Simulation summary

Formula, Space group, Case, lab value, Functional, Remark, Result
Ba2IrPtO6, Fm-3m, -, -, PBEsol+U, "not the ground state; doubtful: a missing or small moment may come from starting with too little spin, or none", highest spin moment of any atom 0.000 Bohr magnetons
rhombohedral YCrF₆, R-3, -, -, r2SCAN50, -, highest spin moment of any atom 2.609 Bohr magnetons
rhombohedral CrSbF₆, R-3, on the lattice of MoSbF6, -, r2SCAN, doubtful: two programs disagree under PBEsol, highest spin moment of any atom 2.577 Bohr magnetons
trigonal Mg₂MnHgTe₄, P3m1, on the lattice of Mg2CdHgTe4, -, TASK, -, highest spin moment of any atom 4.582 Bohr magnetons
CdNiC2O6, R-3, -2% biaxial strain in the (0001) plane, -, sX-LDA, -, highest spin moment of any atom 1.830 Bohr magnetons
trigonal Fe₂Ga₂S₅, P-3m1, -1.2% uniaxial strain along [11-20], -, r2SCAN, not the ground state, highest spin moment of any atom 3.556 Bohr magnetons
cubic CaMnCr₄Se₈, F-43m, "+1% uniaxial strain along [111], other dimensions held", -, HISS, -, highest spin moment of any atom 4.620 Bohr magnetons; ΔE vs. the undeformed cell 0.778 meV per atom; uniaxial stress σ (positive in tension) 1.083 GPa
monoclinic VZnBr₄, C2/m, on the lattice of VCdBr4, -, rVV10, -, highest spin moment of any atom 2.623 Bohr magnetons
tetragonal Sr₂MnO₂Cl₂, I4/mmm, -, -, HSE06, -, highest spin moment of any atom 4.281 Bohr magnetons
rhombohedral nickel monoxide (NiO), R-3m, -0.75% uniaxial strain along [11-20], "unstrained NiO (rhombohedral, R-3m): ordered moment = 2 μB (for Ni, neutron diffraction)", MS0, -, highest spin moment of any atom 1.599 Bohr magnetons
rhombohedral CaMnF₆, R-3, -, -, TM, -, highest spin moment of any atom 2.670 Bohr magnetons
hexagonal VFeSb, P6₃/mmc, -3% uniaxial strain along [1-100], -, WC, doubtful, highest spin moment of any atom 0.000 Bohr magnetons; spin polarization near the Fermi level 9.95 %